tetragonal BaAl4 [No. 139], under biaxial strain of +4.5% in the (001) plane by PET-MAD-S 1.6 (machine-learned potential) (remark: without LO-TO splitting) → highest phonon wavenumber at q = 0 (without LO–TO splitting) 309 1/cm
monoclinic GeSi5 [No. 10] by SevenNet-0 (machine-learned potential) (remark: without LO-TO splitting) → highest phonon wavenumber at q = 0 (without LO–TO splitting) 404 1/cm
MgCNi3 [Pm-3m] by GGA-PBEsol (remark: without LO-TO splitting) → highest phonon wavenumber at q = 0 (without LO–TO splitting) 607 1/cm
hexagonal LiPd [No. 187], under biaxial strain of +1.5% in the (10-10) plane by PET-OMAD-S (machine-learned potential) (remark: without LO-TO splitting) → highest phonon wavenumber at q = 0 (without LO–TO splitting) 392 1/cm